Computed values

- As2BaO6 (P-31m): r²SCAN rms vibrational amplitude of barium along a single axis at T = 298 K 0.088 Å, rms vibrational amplitude of arsenic along a single axis at T = 298 K 0.062 Å, rms vibrational amplitude of oxygen along a single axis at T = 298 K 0.080 Å